{"formula": "H-phase Ti2AlN", "case": "(0001) biaxial strain, ε = -0.8%", "xc": "SevenNet-0 (machine-learned potential)", "mean atomic volume [A^3/atom]": 13}
{"formula": "monoclinic AuBiTe4", "sg": "P2/m, No. 10", "xc": "SevenNet-l3i5 (machine-learned potential)", "ΔHf [eV/atom]": -0.1}
{"formula": "orthorhombic ordered NiSi0.25Ge0.75", "sg": "Pmn21, No. 31", "case": "[001] axis strained uniaxially by +1%", "xc": "PBEsol", "calculated band-gap energy [eV]": 0.0}
{"formula": "ZrSnSe4", "sg": "P2/m", "xc": "r²SCAN+rVV10", "remark": "doubtful: it includes the strain energy of another functional's geometry", "ΔHf [eV/atom]": -0.9}
{"formula": "hexagonal NbCo6Ge6", "sg": "P6/mmm, No. 191", "xc": "PW91", "DOS within ~0.4 eV of EF [states/eV per atom]": 0.740}
{"formula": "rhombohedral GeSnSSe", "sg": "R3m, No. 160", "case": "under an applied pressure of 4 GPa", "xc": "vdW-DF-cx", "mean atomic volume [A^3/atom]": 22}
{"formula": "rhombohedral Hf2NP", "sg": "R-3m, No. 166", "xc": "PET-OMat-S (machine-learned potential)", "ΔHf [eV/atom]": -1.4}
{"formula": "GeTe", "case": "sheet, +0.5% biaxial strain in its plane", "xc": "PBEsol", "ionization potential [eV]": 4.1}
{"formula": "MoSi2-type FeAl2", "sg": "I4/mmm, No. 139", "xc": "PBEsol", "remark": "without LO-TO splitting", "maximum zone-center phonon frequency (no LO-TO splitting) [1/cm]": 467}
{"formula": "monoclinic ordered Hf0.25Ti0.75O2", "sg": "C2/m, No. 12", "xc": "PBE", "mean atomic volume [A^3/atom]": 11}
{"formula": "cubic AgTe", "sg": "F-43m, No. 216", "xc": "PET-OMat-S (machine-learned potential)", "ΔHf [eV/atom]": 0.0}
{"formula": "kesterite Ag2ZnSiSe4", "xc": "PBE", "lattice parameter a [Å]": 6.005, "c-axis length [Å]": 11.04, "theoretical density [g/cm³]": 5.216, "mean nearest-neighbor separation [Å]": 2.430, "shortest Ag nearest-neighbour distance [Å]": 2.651, "d_max from Ag to its first coordination shell [Å]": 2.696}
{"formula": "orthorhombic SrCdAsI", "sg": "Pmm2, No. 25", "xc": "SevenNet-l3i5+D3(BJ) (machine-learned potential)", "remark": "doubtful: it relaxed to a cell whose proportions differ from the given one's by over 8%", "ΔHf [eV/atom]": -0.8}
{"formula": "orthorhombic Ga2AlPAs2", "sg": "Imm2, No. 44", "xc": "PBEsol", "remark": "without LO-TO splitting", "maximum zone-center phonon frequency (no LO-TO splitting) [1/cm]": 414}
{"formula": "tetragonal BaFe2As2", "case": "(001) biaxial strain, ε = +2%", "xc": "PBE", "DOS within ~0.2 eV of EF [states/eV per atom]": 0.534}
{"formula": "rhombohedral Sn2GeSiO6", "sg": "R3, No. 146", "xc": "WC", "directional harmonic mean hole mass ⟨1/mh*⟩⁻¹ [m_0]": 0.493}
{"formula": "rhombohedral Fe2S3", "sg": "R-3c, No. 167", "xc": "PBE", "remark": "doubtful", "DOS within ~0.2 eV of EF [states/eV per atom]": 0.486}
{"formula": "tetragonal Sn2O", "sg": "I41/amd, No. 141", "case": "lattice fixed to that of Sn2N", "xc": "PBE+D3(BJ)", "DOS within ~0.2 eV of EF [states/eV per atom]": 0.260}
{"formula": "hexagonal YGa2", "sg": "P6/mmm, No. 191", "xc": "r2SCAN", "elastic stiffness constant C13 [GPa]": 34.42, "elastic stiffness constant C33 [GPa]": 116.7, "elastic stiffness constant C44 [GPa]": 59.48, "ν_VRH": 0.192, "longitudinal wave speed cL in a polycrystal [km s⁻¹]": 5.241, "aggregate shear-wave velocity VS [km s⁻¹]": 3.236}
{"formula": "rhombohedral NiRu", "sg": "R-3m, No. 166", "xc": "PBEsol", "DOS within ~0.2 eV of EF [states/eV per atom]": 1.458, "mean Fermi speed [10⁵ m/s]": 3.159}
{"formula": "hexagonal RuCuAl6", "sg": "P-6m2, No. 187", "xc": "PET-OMat-S (machine-learned potential)", "elastic stiffness constant C44 [GPa]": 32.64}
{"formula": "orthorhombic Ti2NbWCo8", "sg": "Pmm2, No. 25", "case": "(010) biaxial strain, ε = -1%", "xc": "PBEsol", "DOS within ~0.4 eV of EF [states/eV per atom]": 1.462, "electron spin polarization in an energy window around EF [%]": -5.92, "maximum local spin moment [μ_B]": 0.250, "average in-plane stress (σxx + σyy)/2 (tensile > 0) [GPa]": -4.947}
{"formula": "cubic InF3", "sg": "Pm-3m, No. 221", "case": "(110) biaxial strain, ε = -2%", "xc": "PBE", "remark": "doubtful", "directional harmonic mean hole mass ⟨1/mh*⟩⁻¹ [m_0]": 2.946}
{"formula": "cubic RbS4I", "sg": "F-43m, No. 216", "xc": "PBE", "theoretical density [g/cm³]": 2.453, "lattice parameter a [Å]": 9.734}